DFT results

We ran ωB97M-V/SMD//B3LYP-D4 on the second intermediate in the aqueous cleavage of the B-O bond of B(OH)2-OSi(OH)3 (a cluster model of borosilicate glass) by water (helped by H2SO4) (3 further explicit waters, etchant at 1 mol/L, its parts already together, associative path; at this point: adduct) and found that its B-O Wiberg bond order (bond to the leaving group) is 0.55, its intrinsic atomic orbital charge on the central B is 0.91 e and its intrinsic atomic orbital charge on the leaving O is -0.78 e.

We ran r2SCAN on the lithium–carbon complex (Li_i–C_Si) in α-quartz SiO2 (charge 0, C1 symmetry, local vibrational mode: the 2nd highest of 3, mainly a stretch of O-C, in a phonon gap) (remark: its lab check passed, but had no case like this) and found that its isotope shift of the harmonic wavenumber (¹³C in place of ¹²C at the defect's C) is -18.3 cm-1 and its isotope shift of the harmonic wavenumber (¹⁸O in place of ¹⁶O at an O 1.41 Å from the defect's C) is -11.9 cm-1.

We ran HSE06 on a tungsten interstitial (W_i) in ordered Hf0.5Zr0.5O2 (space group Cmmm, no. 65) (remark: a lower state may be missing; spin-orbit coupling matters here, and is left out; less sure for a partly filled d or f shell; the host's gap may be too narrow; this method missed its lab check) and found that its transition level above valence band (+2/+1) is 3.78 eV, its transition level below conduction band (+2/+1) is 1.54 eV, its transition level above valence band (+1/0) is 4.13 eV, its transition level below conduction band (+1/0) is 1.18 eV, its transition level above valence band (0/-2) is 4.80 eV and its transition level below conduction band (0/-2) is 0.52 eV.

We ran a collision-limit estimate on ωB97M(2)//PBE0-D3(BJ) on the gas-phase reaction Ru(CO)3(tBu-dad) → Ru(CO)3 + tBu-dad (tBu-dad: 1,4-di-tert-butyl-1,4-diazabutadiene) (remark: not checked against measurements) and found that its log10 of an upper bound on the high-pressure rate constant in s⁻¹ (200 °C) is -9.9, its log10 of an upper bound on the high-pressure rate constant in s⁻¹ (300 °C) is -4.4 and its log10 of an upper bound on the high-pressure rate constant in s⁻¹ (400 °C) is -0.7.

We ran r2SCAN on vacancy-assisted silicon migration in Ti2AlC (space group P6_3/mmc, no. 194) (on Al's site, paired with a vacancy of Al) and found that its Bader charge of Si (in the lowest state) is -1.54 e, its magnetic moment of Si (in the lowest state) is 0.0 μB, its relaxation volume (in the lowest state) is -4.5 Å³, its shortest Si-Ti distance (in the lowest state) is 2.81 Å and its shortest Si-Al distance (in the lowest state) is 3.03 Å.

When a titanium interstitial (Ti_i) in cubic AlSb is calculated with DD-RSH-CAM (remark: a lower state may be missing; this method missed its lab check), the highest stable charge is 2 e and the lowest stable charge is 0.00 e.

We ran RPBE//r²SCAN+rVV10 on the reaction Ca* + F* + CH4(g) → Ca(CH3)* + HF(g) at a top Ca atom (originally bonded to 7 F) on CaF2(111) (1.52 nm² cell) (remark: not checked against measurements) and found that its reaction energy of the ligand's uptake is 3.21 eV.

We ran transition-state theory on rev-vdW-DF2//r²SCAN+rVV10 on the reaction Ru(C6H6)(chd·H)* + H2 → RuH(C6H6)* + chd·H2 on amorphous Si3N4 with 4.3 NH2 and 4.3 NH per nm², carrying the product of N-H* + Ru(C6H6)(chd) → N-Ru(C6H6)(chd·H)* (1.16 nm² cell, gas at 10 Pa) (remark: not checked against measurements; a lower path may exist; a spin crossing wasn't calculated; its edge-sharing tetrahedra may be unusually reactive; one patch of a glass that a learned potential made; the precursor's own reaction is doubtful; the slab has a lower form; with estimated vibrations) and found that its log10 of the rate constant of the reaction from the adsorbed state in s⁻¹ (250 °C) is 6.4.